DFT results

formula & space group & case & measured & theory & remark & electron affinity (EA) [eV] \\
\hline
rutile SnO$_{2}$ & #136 & (001) surface plane, 4.8-Å-thick slab & SnO2 (P42/mnm): electron affinity = 4.8 eV & PBEsol & - & 5.76 \\
SC16 GaAs & Pa-3 & (001) surface, 10.6 Å film & GaAs (cubic, F-43m): electron affinity = 4.07 eV & LDA & - & 4.33 \\
β-Ge$_{3}$N$_{4}$ & - & (0001) surface plane, 4.6-Å-thick slab & - & PBEsol & - & 5.67 \\
MoSSe & #164 & sheet, 5L & - & vdW-DF-cx & doubtful & 4.62 \\
ordered Ga$_{0.75}$Al$_{0.25}$N & #8 & (010) surface plane, 6.3-Å-thick slab & - & HSE06@PBE & - & 3.24 \\
Hg3Zn2Se2Te3 & R3m & (11-20) surface, 8.9 Å film & - & LDA & - & 4.30 \\
HfSnO$_{4}$ & #109 & (110) surface plane, 9.6-Å-thick slab & - & PBEsol & - & 5.52 \\
In$_{3}$GaSeS$_{3}$ & - & sheet & - & LDA & doubtful & 4.55 \\
ordered Al$_{0.5}$Ga$_{0.5}$Te & - & lead replacing gallium in a sheet, 20% Pb doping & - & r2SCAN & doubtful & 4.12 \\
LaLuO3 & Pnma & (001) surface, 5.8 Å film & - & PBE & - & 2.23 \\
Ca$_{2}$Zn$_{2}$S$_{3}$Se & #156 & (11$\bar{2}$0) surface plane, 8.3-Å-thick slab & - & r2SCAN & - & 2.55 \\
ordered In$_{0.4}$Al$_{0.6}$As & #44 & (100) surface plane, 6.2-Å-thick slab & - & MS2 & - & 4.85 \\
In$_{2}$Ga$_{2}$AlSb$_{5}$ & #160 & (11$\bar{2}$0) surface plane, 4.5-Å-thick slab & - & HSE06 & - & 3.57 \\
corundum-type In2O3 & R-3c & (0001) surface, 4.9 Å film & In2O3 (Ia-3): electron affinity = 4.5 eV & r2SCAN+rVV10 & - & 4.10 \\
ZnPTe$_{3}$ & #12 & sheet, 2L & - & PBE+D3(BJ) & - & 4.40 \\
BN & P-6m2 & sheet, 3 layers & BN (cubic, F-43m): electron affinity = -0.3 eV & r2SCAN & - & 1.00 \\
LiAgCl2 & R3m & (11-20) surface, 4.0 Å film & - & HSE06 & - & 2.54 \\
chalcopyrite MgSiAs$_{2}$ & - & (110) surface plane, 8.4-Å-thick slab & - & PBE & - & 4.28 \\
3R-MoSe2 & R3m & sheet, 2 layers & - & LDA & doubtful & 4.22 \\
CuPt-ordered In2AsSb & R3m & (11-20) surface, 8.9 Å film & - & PBE & - & 3.74 \\
CsCd$_{4}$P$_{3}$ & #166 & (11$\bar{2}$0) surface plane, 4.3-Å-thick slab & - & r2SCAN+D3(BJ)-ATM & - & 1.95 \\
Hg2Zn3S5 & - & (11-20) film, about 8 Å thick (on the ordered crystal's own axes), with Te for the outermost S & - & PBEsol & - & 4.02 \\
ordered PbS$_{0.5}$Se$_{0.5}$ & #129 & (100) surface plane, 8.5-Å-thick slab & - & HSE06@PBE & - & 3.23 \\
scotlandite (PbSO$_{3}$) & - & (010) surface plane, 8.0-Å-thick slab & - & RPBE & - & 3.12 \\